DFT results

Within HSE06 hybrid DFT, Pb substituting for Al in a sheet of MgAl2H8 (1 in 8) (remark: doubtful) is found to have a conduction band minimum below the vacuum level of 3.86 eV.
Within r2SCAN meta-GGA, In3PAsSb(100) surface (space group Imm2) (10.9 Å thick) is found to have a conduction band minimum below the vacuum level of 4.08 eV.
Within DFT (PBEsol), HfSnO4(010) surface (space group P2_1/m) (6.9 Å thick) is found to have a conduction band minimum below the vacuum level of 4.12 eV.
A (110)-oriented surface of LiBO2 (lithium metaborate) (space group I-42d) (4.5 Å thick) was studied in HSE06@PBE, where its conduction band minimum below the vacuum level equals 0.89 eV.